Calculations on tetragonal MgTi2Rh3 (space group P4/mmm) with r²SCAN yield a computed energy band gap of 0.00 eV.
Calculations on triclinic BaBeNpN3 (space group P-1) with r²SCAN yield a Ba 5p electron count per atom (filled states) of 5.9, an occupied Ba 5p band center relative to the valence band maximum of -12.95 eV, a Np 6d electron count per atom (filled states) of 1.8, an occupied Np 6d band center relative to the valence band maximum of -3.41 eV, a Np 5f electron count per atom (filled states) of 3.8 and an occupied Np 5f band center relative to the valence band maximum of -1.23 eV.
With r²SCAN, we obtain for cubic YScNiZn (space group F-43m) an unscreened intraband plasma energy of 4.27 eV, a ħω of the lowest plasmon of 12.98 eV, a solar absorptance of an opaque sample of 42 %, a visible light transmission (VLT) through a 10 nm film of 38 % and an average interband contribution to Im(ε) in the 800–2500 nm range of 25.
With r²SCAN, we obtain for monoclinic La3Au4In7 (space group C2/m) a Fermi-level density of states of 0.37 per eV per atom.